hybrid DFT (HSE06) predicts that interstitial-type In defect near the boundary of non-crystalline HfO2 on non-crystalline In3GaZn2O8 (in a-HfO2, 0.5 Å from interface 1, nearest neighbours 5 O (q = +3) and 5 O + 1 Zn (q = +1)) (remark: one site in one model; one charge is only metastable; includes a wider rearrangement of the stack; the defect moves or rebonds away from this site; not converged with the cell's size; this method missed its lab check) has a +3/+1 CTL referenced to the VBM of amorphous In3GaZn2O8 of 2.35 eV, a (+3/+1) charge transition level below the CBM of amorphous In3GaZn2O8 of -0.09 eV, a +3/+1 CTL referenced to the VBM of amorphous HfO2 of 2.77 eV and a (+3/+1) charge transition level below the CBM of amorphous HfO2 of 2.78 eV.
DFT (r2SCAN) gives interstitial-type O defect near the boundary of non-crystalline Al2O3 on non-crystalline In3GaZn2O8 (3.6 Å into the amorphous Al2O3 from interface 1, bonded to 1 Al + 1 In + 1 O at charge +1, bonded to 3 Al at charge -2) (remark: one site in one model; the glass itself may hold the carrier; the same calculation in HSE06 missed its lab check) a 0/-2 CTL referenced to the VBM of amorphous In3GaZn2O8 of 0.83 eV.